Formula & Symmetry & Case & Functional & Result \\
\hline
CdO$_{6}$Sn$_{5}$ & #99 & on the lattice of MgSn5O6 & rev-vdW-DF2 & ⟨d$_{NN}$⟩ 2.227 Å; mean Cd-site bond distance (CN = 4) 2.198 Å \\
LiFeP2O7 & P21 & +3% biaxial strain in the (001) plane, other dimensions held & PBEsol & ⟨d$_{NN}$⟩ 1.612 Å; d$_{min}$(O–first shell) 1.521 Å; distance from O to its farthest first-shell neighbor 1.621 Å \\
ferric oxide (Fe$_{2}$O$_{3}$) & #167 & -4.5% biaxial strain in the (0001) plane, other dimensions held & PBEsol & ⟨d$_{NN}$⟩ 1.810 Å; d$_{min}$(Fe–first shell) 1.810 Å; distance from Fe to its farthest first-shell neighbor 1.896 Å \\
Ba2SrHfTi2O9 & Cmmm & +2% biaxial strain in the (001) plane, other dimensions held & r²SCAN & ⟨d$_{NN}$⟩ 2.175 Å; d$_{min}$(Sr–first shell) 2.857 Å; distance from Sr to its farthest first-shell neighbor 2.905 Å \\
cobalt chloride (CoCl$_{2}$) & - & freestanding sheet, +1.5% uniaxial strain along a shortest lattice vector, other dimensions held & PBEsol & ⟨d$_{NN}$⟩ 2.383 Å; out-of-plane distance between the outermost atoms 2.644 Å; d$_{min}$(Co–first shell) 2.383 Å; distance from Co to its farthest first-shell neighbor 2.393 Å \\
Si3As4 & P-43m & on the lattice of Ge3As4 & LDA & ⟨d$_{NN}$⟩ 2.425 Å; mean Si-site bond distance (CN = 4) 2.425 Å \\
Al2NP & P-4m2 & on the lattice of Ga2NP & PBEsol & ⟨d$_{NN}$⟩ 2.088 Å; mean Al-site bond distance (CN = 4) 2.164 Å \\
hcp Ag & P63/mmc & +2.4% biaxial strain in the (10-10) plane, other dimensions held & PBEsol & ⟨d$_{NN}$⟩ 2.888 Å; d$_{min}$(Ag–first shell) 2.888 Å; distance from Ag to its farthest first-shell neighbor 2.939 Å \\
AlInN$_{6}$Sc$_{4}$ & #12 & +1% uniaxial strain along [010], other dimensions held & PBEsol & ⟨d$_{NN}$⟩ 2.169 Å; d$_{min}$(N–first shell) 2.066 Å; distance from N to its farthest first-shell neighbor 2.397 Å \\
NbTiSi4 & C2/m & +1.5% biaxial strain in the (001) plane, other dimensions held & r²SCAN & ⟨d$_{NN}$⟩ 2.509 Å; d$_{min}$(Si–first shell) 2.363 Å; distance from Si to its farthest first-shell neighbor 2.890 Å \\
InN$_{6}$Sc$_{4}$Y & #8 & +3.6% shear strain between [010] and [001] & PBEsol & ⟨d$_{NN}$⟩ 2.224 Å; d$_{min}$(Sc–first shell) 2.176 Å; distance from Sc to its farthest first-shell neighbor 2.369 Å \\
Hf3ZrN4 & I4/mmm & +2.4% biaxial strain in the (110) plane, other dimensions held & PBE & ⟨d$_{NN}$⟩ 2.300 Å; d$_{min}$(N–first shell) 2.291 Å; distance from N to its farthest first-shell neighbor 2.372 Å \\
magnesium metasilicate (MgSiO$_{3}$) & #12 & +2.25% uniaxial strain along [010], other dimensions held & PBE & ⟨d$_{NN}$⟩ 1.719 Å; d$_{min}$(O–first shell) 1.607 Å; distance from O to its farthest first-shell neighbor 1.731 Å \\
Li$_{2}$NbO$_{6}$Ta & #146 & +2.25% biaxial strain in the (10-10) plane, other dimensions held & PBEsol & ⟨d$_{NN}$⟩ 1.959 Å; d$_{min}$(Ta–first shell) 1.912 Å; distance from Ta to its farthest first-shell neighbor 2.111 Å \\
As$_{3}$CsHgO$_{6}$ & #146 & +2% biaxial strain in the (0001) plane, other dimensions held & r²SCAN & ⟨d$_{NN}$⟩ 1.907 Å; d$_{min}$(O–first shell) 1.685 Å; distance from O to its farthest first-shell neighbor 1.826 Å \\
tetragonal diplatinum silicide & - & +3.6% biaxial strain in the (110) plane, other dimensions held & PBEsol & ⟨d$_{NN}$⟩ 2.525 Å; d$_{min}$(Pt–first shell) 2.525 Å; distance from Pt to its farthest first-shell neighbor 3.083 Å \\
Al$_{2}$LuO$_{6}$Y & #164 & +2% biaxial strain in the (0001) plane, other dimensions held & PBE & ⟨d$_{NN}$⟩ 1.957 Å; d$_{min}$(O–first shell) 1.834 Å; distance from O to its farthest first-shell neighbor 2.013 Å \\
MoS$_{4}$Ta & - & freestanding sheet, -1.6% biaxial strain in its plane & PBEsol & ⟨d$_{NN}$⟩ 2.406 Å; out-of-plane distance between the outermost atoms 3.149 Å; d$_{min}$(S–first shell) 2.401 Å; distance from S to its farthest first-shell neighbor 2.438 Å \\
MnP-type NiSi & Pnma & +1.5% shear strain between [010] and [100] & PBEsol & ⟨d$_{NN}$⟩ 2.264 Å; d$_{min}$(Si–first shell) 2.264 Å; distance from Si to its farthest first-shell neighbor 2.677 Å \\
MoReSe$_{4}$ & #187 & on the lattice of MoReS4 & rVV10 & ⟨d$_{NN}$⟩ 2.536 Å; mean Se-site bond distance (CN = 3) 2.536 Å \\
Rb2Te & Fm-3m & on the lattice of Rb2Se & PBEsol & ⟨d$_{NN}$⟩ 3.445 Å; mean Te-site bond distance (CN = 8) 3.445 Å \\
KLaTiNbO6 & F-43m & on the lattice of KLaZrNbO6 & PBEsol & ⟨d$_{NN}$⟩ 2.196 Å; mean Ti-site bond distance (CN = 6) 2.026 Å \\
PbTi$_{3}$ & #194 & on the lattice of Ti3Al & PBEsol & ⟨d$_{NN}$⟩ 2.781 Å; mean Pb-site bond distance (CN = 12) 2.847 Å \\
rock-salt ScN & Fm-3m & +3.6% biaxial strain in the (001) plane, other dimensions held & PBE & ⟨d$_{NN}$⟩ 2.253 Å; d$_{min}$(Sc–first shell) 2.253 Å; distance from Sc to its farthest first-shell neighbor 2.334 Å \\